Simulation summary

1. lithium gold telluride (LiAuTe) in F-43m: r2SCAN+rVV10 net spin moment 0.00 Bohr magnetons per atom
2. Cu8Zn15Te6 in P-4m2: DFT-r2SCAN net spin moment 0.00 Bohr magnetons per atom
3. Rb2GeCl2F4 in I4/mmm: DFT-HSE06 net spin moment 0.00 Bohr magnetons per atom
4. Zn2ScSbO6 in R3: DFT-HSE06 net spin moment 0.00 Bohr magnetons per atom
5. EuTe2 in I4/mcm: r2SCAN+rVV10 (remark: the magnetic order is undecided) net spin moment 0.00 Bohr magnetons per atom
6. RbGeCl3 in Pna21: DFT-r2SCAN net spin moment 0.00 Bohr magnetons per atom
7. barium molybdenum nitride (BaMo2N4) in P6322: DFT-r2SCAN net spin moment 0.00 Bohr magnetons per atom
8. LiSn3 in F-43m: DFT-r2SCAN net spin moment 0.00 Bohr magnetons per atom
9. NaLuGeS4 in P21: DFT-r2SCAN net spin moment 0.00 Bohr magnetons per atom
10. LuSn2 in Cmcm: DFT-r2SCAN net spin moment 0.00 Bohr magnetons per atom
11. La3Ac3B2N7 in Cm: r2SCAN+rVV10 net spin moment 0.00 Bohr magnetons per atom
12. nickel thorium sulfide (NiThS2) in P3m1: DFT-r2SCAN net spin moment 0.00 Bohr magnetons per atom
13. antiperovskite Fe3CuN: DFT-r2SCAN net spin moment 1.60 Bohr magnetons per atom
14. cesium hydrosulfide in I4/m: r2SCAN+rVV10 net spin moment 0.00 Bohr magnetons per atom
15. scandium iridium silicide (Sc3Ir2Si3) in Cmcm: DFT-r2SCAN net spin moment 0.00 Bohr magnetons per atom
16. CaIn7Sn intermetallic in Fmm2: DFT-r2SCAN net spin moment 0.00 Bohr magnetons per atom
17. WAl5 intermetallic in R-3c: DFT-r2SCAN net spin moment 0.00 Bohr magnetons per atom
18. Sc2AlO3(BO3) in P21/m: DFT-r2SCAN net spin moment 0.00 Bohr magnetons per atom
19. YBC in C2/m: DFT-r2SCAN net spin moment 0.00 Bohr magnetons per atom
20. barium titanium selenide in Cmc21: r2SCAN+rVV10 net spin moment 0.00 Bohr magnetons per atom
21. yttrium oxybromide in P4/nmm: r2SCAN+rVV10 net spin moment 0.00 Bohr magnetons per atom
22. SbF5 in I4/m: DFT-r2SCAN net spin moment 0.00 Bohr magnetons per atom
23. In4S5 in Pm: DFT-HSE06 net spin moment 0.00 Bohr magnetons per atom
24. RhBe6 intermetallic in P-6m2: DFT-r2SCAN net spin moment 0.00 Bohr magnetons per atom
25. nickel gallium antimonide (Ni5GaSb) in P4/mmm: DFT-r2SCAN net spin moment 0.00 Bohr magnetons per atom
26. lithium tin antimonide (LiSn2Sb2) in R-3m: vdW-DF-cx net spin moment 0.00 Bohr magnetons per atom
27. KNaTm2Pb4 in P4/mmm: DFT-r2SCAN (remark: 4f moments left out) net spin moment 0.04 Bohr magnetons per atom
28. rubidium gallium selenide (RbGaSe2) in C2: DFT-r2SCAN net spin moment 0.00 Bohr magnetons per atom
29. sodium cadmium fluoride (NaCdF3) in R3c: r2SCAN+rVV10 net spin moment 0.00 Bohr magnetons per atom
30. calcium indium iodide (CaIn4I6) in P4/mnc: r2SCAN+rVV10 net spin moment 0.00 Bohr magnetons per atom
31. KTlNb2O6 in R3m: DFT-r2SCAN net spin moment 0.00 Bohr magnetons per atom
32. SbAsO2F2 in P-1: r2SCAN+D4 net spin moment 0.00 Bohr magnetons per atom